DFT results

Compound	Functional	Remark	Reaction enthalpy at 298 K [kJ/mol]
SiH(N(CH3)2)3(g) + Si2H6(g) → SiH2(N(CH3)2)2(g) + CH3N(CH3)SiH2SiH3(g)	r2SCAN-D4//ωB97X-D3(BJ)	not checked against measurements	32.4